r²SCAN predicts that MgHf2RhPd2Sb3 (#156) has a mass per unit volume of 9.38 g/cm3, an E_compound − E_competing phases of 14 meV atom⁻¹ and an atomisation energy per atom of 4.83 eV per atom. r²SCAN predicts that BaSr2Be4Si4B4O21 (#31) has a mass per unit volume of 3.80 g/cm3, an E_compound − E_competing phases of 37 meV atom⁻¹ and an atomisation energy per atom of 6.45 eV per atom. r2SCAN+rVV10 predicts that Cs3As9P2 (#60) has a mass per unit volume of 3.94 g/cm3, an E_compound − E_competing phases of 34 meV atom⁻¹ and an atomisation energy per atom of 2.99 eV per atom. r²SCAN predicts that Ca6ZrO8 (#225) has a mass per unit volume of 3.51 g/cm3, an E_compound − E_competing phases of 16 meV atom⁻¹ and an atomisation energy per atom of 6.06 eV per atom. r²SCAN predicts that Mg2Au (P4/nmm) has a mass per unit volume of 6.88 g/cm3, an E_compound − E_competing phases of 80 meV atom⁻¹, an atomisation energy per atom of 2.71 eV per atom and a total DOS at the Fermi energy of 0.36 per eV per atom. r2SCAN+rVV10 gives SbOCl (#88) a mass per unit volume of 3.07 g/cm3, an E_compound − E_competing phases of 104 meV atom⁻¹ and an atomisation energy per atom of 3.55 eV per atom. As measured, SbOCl (P21/c) has a density of 4.36 g/cm³ (single crystal, X-ray density from cell, X-ray diffraction). r2SCAN+rVV10 gives CsNaSb (#12) a mass per unit volume of 3.75 g/cm3, an E_compound − E_competing phases of 77 meV atom⁻¹ and an atomisation energy per atom of 2.08 eV per atom. r2SCAN+rVV10 predicts that LaPrTe2 (#166) has a mass per unit volume of 6.71 g/cm3, an E_compound − E_competing phases of -4 meV atom⁻¹ and a total DOS at the Fermi energy of 0.60 per eV per atom.